r²SCAN on HSE06 geometries gives a Pd substitutional (Pd$_\text{Si}$) in diamond cubic silicon (Fd-3m, #227) (charge +1, spin 1/2, about C3v symmetry, nucleus: Si with 3 Si at 2.34 Å and 1 Pd at 2.40 Å, with the most spin) (remark: the isotropic part lacks core polarization) an isotropic ²⁹Si hyperfine coupling a of -98.8 MHz and an axial ²⁹Si hyperfine coupling b (A∥ = a + 2b) of -34.1 MHz.